First-principles data

Crystal  Space group  System  Method  Remark  Result
MgHfO<sub>3</sub>  Cm  -  GGA-PBE  -  heat of formation -3.06 eV/atom
In5P3Bi2  I-4m2  -  SevenNet-0 (machine-learned potential)  doubtful: it relaxed to a cell whose proportions differ from the given one's by over 8%  bulk modulus 41 GPa
InTaCl8  P2  -  PET-OMat-S+D3(BJ) (machine-learned potential)  -  bulk modulus 10 GPa
HgBe<sub>3</sub>S<sub>3</sub>Se  P3m1  -  r²SCAN  -  elastic stiffness constant C<sub>33</sub> 199.8 GPa; elastic stiffness constant C<sub>44</sub> 33.35 GPa; VRH Poisson's ratio 0.277; longitudinal sound speed in the polycrystalline material 5.321 km/s; isotropic aggregate V<sub>S</sub> 2.957 km/s; Debye temperature from elastic constants 377.3 K
Bi<sub>2</sub>FeAlO<sub>6</sub>  R-3  under biaxial strain of -2% in the (0001) plane  HSE  -  magnetic moment 0.50 Bohr magnetons per atom
Mg3CdHg2Te6  Pm  -  GGA-PBE  -  orientationally averaged effective hole mass (harmonic average) 0.129 m₀
Cu5NiSn2  Pmm2  +2.4% uniaxial strain along [001]  r²SCAN  -  cell volume per atom 13.9 Å³/atom
In<sub>4</sub>Ga<sub>4</sub>SSe<sub>7</sub>  P3m1  8 GPa  PET-OMAD-S+D3(BJ) (machine-learned potential)  -  cell volume per atom 21.4 Å³/atom
ZrVS4  P-3m1  -  r²SCAN  doubtful: it includes the strain energy of another functional's geometry  heat of formation -1.33 eV/atom
CaGaGeH  P3m1  -  LDA  doubtful: the gap is so narrow that the bands may be inverted  orientationally averaged effective hole mass (harmonic average) 0.230 m₀
Au4CuAgSn6  P3m1  -  GGA-PBE  doubtful: it includes the strain energy of another functional's geometry  heat of formation -0.11 eV/atom
YScSn  I4/mmm  -  GGA-PBE  -  heat of formation -0.66 eV/atom
CrMoN<sub>2</sub>  P-3m1  4 GPa  r²SCAN  doubtful  cell volume per atom 8.9 Å³/atom
AlB2-type MgB<sub>2</sub>  P6/mmm  uniaxial ε_[1-100] = +4.5%, ε<sub>⊥</sub> = 0  GGA-PBE  -  ⟨d<sub>NN</sub>⟩ 2.042 Å; min. Mg–1NN distance 2.508 Å; longest center-to-vertex distance in the Mg coordination polyhedron 2.564 Å
Ga<sub>2</sub>Al<sub>2</sub>P<sub>3</sub>As  R3m  -  MACE-MPA-0 (machine-learned potential)  -  elastic stiffness constant C<sub>44</sub> 36.99 GPa
TiBiAl<sub>2</sub>O<sub>6</sub>  P4/mmm  -  GGA-PBE  -  electronic density of states near the Fermi level (within about 0.2 eV) 0.223 states/eV per atom; near-E<sub>F</sub> spin polarization 99.96 %; largest local magnetic moment (spin contribution) 0.898 μB
CdZn<sub>3</sub>S<sub>4</sub>  P3m1  under biaxial strain of -1% in the (0001) plane  PW91  -  orientationally averaged effective hole mass (harmonic average) 0.487 m₀
MnVP<sub>2</sub>  P-3m1  -  GGA-PBEsol  -  cell volume per atom 12.4 Å³/atom
ScGaN<sub>2</sub>  P3m1  -  GGA-PBEsol  -  cell volume per atom 10.3 Å³/atom
BaSrNiO<sub>3</sub>  Imm2  3 GPa  PET-OMat-S (machine-learned potential)  -  cell volume per atom 15.6 Å³/atom
Ge<sub>2</sub>Si  I-4m2  -  GFN1-xTB (tight binding)  -  minimum optical phonon frequency ω<sub>min</sub> at the Γ point (imaginary modes negative) 68.76 1/cm
CoIrCuAl  I-4m2  -  GGA-PBEsol  -  density 11.46 g/cc; ⟨d<sub>NN</sub>⟩ 2.591 Å; a 3.689 Å; lattice parameter c 7.277 Å; average nearest-neighbor distance at the 12-coordinate Ir site 2.597 Å
CdSb<sub>2</sub>  P2<sub>1</sub>/m  -  PET-MAD-S 1.6 (machine-learned potential)  -  bulk modulus 38 GPa
Li<sub>2</sub>ZrN<sub>2</sub>  P-3m1  +1.5% uniaxial strain parallel to [11-20]  GW (G0W0@PBE)  -  theoretical bandgap 2.58 eV